Si0.5Ge0.5(100)-(2×1), with one Cl on each dimer atom, etch step Cl(g) → Cl (on its neighbour Si), with none of the surface's bonds parted (the first reaction of Cl• near the Ge-Si back bond of (*Si)2(*SiCl)GeCl), near the site: one Si atom starts bonded to Si at 2.35, Ge at 2.38, Ge at 2.40, Ge at 2.40 Å, 1.22 nm² cell by r²SCAN+rVV10 (remark: its electronic state is in doubt; one random arrangement of the alloy; without the halogen atom's spin-orbit coupling) -> ZPE correction to the reaction energy (separated reactants → product) 0.02 eV